{"formula": "Zr3Hf5C8", "sg": "P3m1", "case": "point defect V_C× (site 8 of 8), relative to the pure elements, supercell of 48 atoms", "xc": "MS-PBEl", "remark": "doubtful: it includes the strain energy of another functional's geometry", "ΔE_f [eV]": 0.93}
{"formula": "Ni2BaGe", "sg": "P6_3/mmc", "xc": "r²SCAN", "density of states N(E) averaged over approximately E_F ± 0.4 eV [states/eV per atom]": 0.667}
{"formula": "Zr4S2Se5Te", "sg": "P3m1", "case": "point defect Cl_Te, 1 of 4 replaced", "xc": "r2SCAN+D3(BJ)", "density of states N(E) averaged over approximately E_F ± 0.4 eV [states/eV per atom]": 0.228}
{"formula": "(001) CrThS3 surface", "sg": "Pnma", "case": "t_film = 5.8 Å", "xc": "r²SCAN", "remark": "not the ground state", "electron affinity χ [eV]": 3.97}